PBEsol predicts that GaSc$_5$YN$_7$ (Cm, No. 8) ((001) biaxial strain, ε$_∥$ = +2.4%, ε$_⊥$ = 0) has a mean distance to the nearest neighbour of 2.208 Å, a shortest distance from Ga to its first shell of neighbours of 2.070 Å and a longest distance from Ga to its first shell of neighbours of 2.262 Å.
PBE gives SnCu$_2$BaSe$_4$ (Ama2, No. 40) ((100) biaxial strain, ε$_∥$ = -2.4%, ε$_⊥$ = 0) a mean distance to the nearest neighbour of 2.562 Å, a shortest distance from Se to its first shell of neighbours of 2.422 Å and a longest distance from Se to its first shell of neighbours of 2.605 Å.
PBEsol predicts that SnHfO$_4$ (Cmmm, No. 65) (under +3% shear between [010] and [001]) has a mean distance to the nearest neighbour of 2.066 Å, a shortest distance from O to its first shell of neighbours of 2.063 Å and a longest distance from O to its first shell of neighbours of 2.099 Å.
PBE predicts that a 2D form of MoSe$_2$ (uniaxial strain of +0.5% parallel to the shortest primitive vector) has a mean distance to the nearest neighbour of 2.540 Å, a height between the outermost atoms of 3.335 Å, a shortest distance from Se to its first shell of neighbours of 2.540 Å, a longest distance from Se to its first shell of neighbours of 2.544 Å and a transverse strain in the plane of -0.115 %.
r2SCAN gives Ti$_2$YKO$_6$ (P4/mmm, No. 123) (lattice parameters set to KYHf$_2$O$_6$ values) a mean distance to the nearest neighbour of 2.180 Å and a mean distance from the Ti site to its 6 nearest neighbours of 2.039 Å.
PBE predicts that MoW$_5$N$_6$ (P-6m2, No. 187) ((0001) biaxial strain, ε$_∥$ = +1.5%, ε$_⊥$ = 0) has a mean distance to the nearest neighbour of 2.207 Å, a shortest distance from Mo to its first shell of neighbours of 2.267 Å and a longest distance from Mo to its first shell of neighbours of 2.267 Å.
PBEsol gives Ga$_6$PAs$_2$Sb$_3$ (P3m1, No. 156) (lattice parameters set to In$_6$PAs$_2$Sb$_3$ values) a mean distance to the nearest neighbour of 2.652 Å and a mean distance from the Ga site to its 4 nearest neighbours of 2.717 Å.
PBEsol gives MnHfCaSrO$_6$ (Pmmm, No. 47) (lattice parameters set to SrCaTiMnO$_6$ values) a mean distance to the nearest neighbour of 2.017 Å and a mean distance from the Hf site to its 6 nearest neighbours of 1.961 Å.
PBE gives Mo$_3$Hf$_3$C$_4$Si$_2$ (P-3m1, No. 164) (lattice parameters set to Ti$_3$Mo$_3$C$_4$Si$_2$ values) a mean distance to the nearest neighbour of 2.210 Å and a mean distance from the Hf site to its first shell of neighbours of 2.203 Å.
PBEsol predicts that a 2D form of MoWTe$_4$ has a mean distance to the nearest neighbour of 2.706 Å, a height between the outermost atoms of 3.613 Å, a lattice constant a of 3.494 Å, a lattice constant b of 6.052 Å and a mean distance from the Te site to its 3 nearest neighbours of 2.708 Å.
PBEsol predicts that a 2D form of ZrHfO$_4$ (in-plane uniaxial ε = +2%, ⊥ shortest lattice translation, other dimensions kept constant) has a mean distance to the nearest neighbour of 2.099 Å, a height between the outermost atoms of 1.891 Å, a shortest distance from O to its first shell of neighbours of 2.093 Å and a longest distance from O to its first shell of neighbours of 2.134 Å.
PBE gives TiLaO$_3$ (Pm-3m, No. 221) (lattice parameters set to LaCoO$_3$ values) a mean distance to the nearest neighbour of 2.076 Å and a mean distance from the Ti site to its 6 nearest neighbours of 1.917 Å.
PBE gives Pb7S4Se3 (R-3m) (+2.25% uniaxial strain along [0001], other dimensions held) a mean distance to the nearest neighbour of 3.060 Å, a shortest distance from S to its first shell of neighbours of 3.037 Å and a longest distance from S to its first shell of neighbours of 3.041 Å.
PBE predicts that a 2D form of VGe$_2$As (ε$_{biax}$ = -1% in plane) has a mean distance to the nearest neighbour of 2.502 Å, a height between the outermost atoms of 4.152 Å, a shortest distance from As to its first shell of neighbours of 2.444 Å and a longest distance from As to its first shell of neighbours of 2.728 Å.
PBEsol predicts that FeCoPtNi (Pmmm) (+3% shear strain between [010] and [100]) has a mean distance to the nearest neighbour of 2.510 Å, a shortest distance from Pt to its first shell of neighbours of 2.510 Å and a longest distance from Pt to its first shell of neighbours of 2.586 Å.
PBEsol gives YAlN2 (P3m1) (on the lattice of YScN2) a mean distance to the nearest neighbour of 2.306 Å and a mean distance from the Al site to its 6 nearest neighbours of 2.252 Å.